First-principles data

With DFT-r2SCAN, we obtain for GaCrSiO5 [Pnma] a bulk modulus of 165 GPa. With DFT-r2SCAN, we obtain for orthorhombic yttrium molybdate [Pbcn] (remark: with most of the surface rearranged) a mean surface energy of the equilibrium shape of 0.48 J/m², a flatness of the equilibrium shape of 1.29, an elongation of the equilibrium shape of 1.07 and a formation energy of a 5 nm particle of -2.634 eV per atom. With r2SCAN+rVV10, we obtain for K2PtSb2 [Cmmm] a net magnetic moment of 0.00 μB per atom. Calculations on MgTiVO4 [P4_122] with r2SCAN+U yield a volume of 10.9 Å³ per atom. With DFT-HSE06, we obtain for AgGePH3Br3 [Pc] a net magnetic moment of 0.00 μB per atom. Calculations on the Cs2LiAlAs2(010) surface [Ibam] with DFT-r2SCAN yield an ionization potential of 1.34 eV. With r2SCAN+U+rVV10, we obtain for Sr7MnTaW7O32 [P1] a bulk modulus of 71 GPa. With DFT-r2SCAN, we obtain for Ba4Tb8Rh12Ir11 [P2/m] a bulk modulus of 132 GPa. In experiments on NiSb (P63/mmc), the density is 8.639 g/cm³ (breithauptite, X-ray density). Calculations on breithauptite (NiSb) [P63/mmc] with DFT-PBEsol yield a density of 8.90 g/cm³, an energy above competing phases of -80 meV/atom and a states at Fermi level of 0.50 per eV per atom. With DFT-r2SCAN, we obtain for NaTi3O2N2 [R-3m] a formation energy of -2.36 eV per atom. Calculations on Ag4Au9Ga2 [P31m] with DFT-r2SCAN yield a net magnetic moment of 0.00 μB per atom. Calculations on the (001) surface of Cu3SbTe [P4/nmm] with DFT-r2SCAN yield a surface energy of 0.11 J/m².